transition-state theory on HSE06-D3(BJ)//r2SCAN+rVV10 gives the reaction [CHO2]* + Ru(tmm)(CO)3 → [CHO2]Ru(tmm)(CO)2* + CO (Ru(tmm)(CO)3 = tricarbonyl(trimethylenemethane)ruthenium) at a full inhibitor layer of HCOOH (bound by HCOOH + OH* → CHO2* + H2O; 4.1 per nm²), less one molecule per cell, on a-SiO2 (4.1 OH/nm²) (1.45 nm² cell, gas at 10 Pa) (remark: not checked against measurements; an unconfirmed saddle; one patch of a glass that a learned potential made; the slab has a lower form; with estimated vibrations) an E_a(from adsorbed state, 250 °C) in the Arrhenius rate law of 1.72 eV, a common logarithm of the forward reaction rate coefficient (per second, from the adsorbed state) at 250 °C of -4.6, a log10(k_−1/s⁻¹) for the reverse step at 250 °C of 7.5 and a log10 of the probability of reaction per gas-surface collision at 250 °C of -17.6.